Computed values

[DFT (PBEsol)] ZrPtCoAl [F-43m] (remark: not the ground state): total magnetic moment per atom = 0.35 μB per atom
[mBEEF] O4 Ru1 Ta1 [Cmmm]: total magnetic moment per atom = 0.17 μB per atom
[hybrid DFT (HSE06)] Cr1 Pt4 V1 [Pmmm] (remark: doubtful: the cells may be in different spin or electronic states, so their differences needn't come from the stated change): total magnetic moment per atom = 0.75 μB per atom
[DFT (r2SCAN)] B1 CrC, biaxially strained by +1.6% in the (110) plane: total magnetic moment per atom = 0.94 μB per atom
[DFT (PBEsol)] Co2 N1 Zn2 [P4/mmm]: total magnetic moment per atom = 0.24 μB per atom
[DFT (r2SCAN)] Ge2 Sn1 V3 [Imm2] (remark: doubtful): total magnetic moment per atom = 0.65 μB per atom
[DFT (LDA)] Ge2 Ni1 [Fm-3m], at the lattice parameters of NiSi2: total magnetic moment per atom = 0.00 μB per atom
[optB86b-vdW] O6 Ru1 Sr2 Zn1 [I4/m]: total magnetic moment per atom = 0.20 μB per atom
[PBEsol+SOC] Al3 Fe2 [P-3m1]: total magnetic moment per atom = 0.00 μB per atom
[DFT (PBEsol)] V3Nb3Pt2 [R32], on the lattice of Ta3Nb3Pt2: total magnetic moment per atom = 0.13 μB per atom
[DFT (LDA)] Cs2 F5 Mo1 [P4/mmm], biaxially strained by -0.75% in the (001) plane (remark: not the ground state): total magnetic moment per atom = 0.38 μB per atom
[LDA (VWN)] Fe1 Ni5 [P-62m]: total magnetic moment per atom = 0.95 μB per atom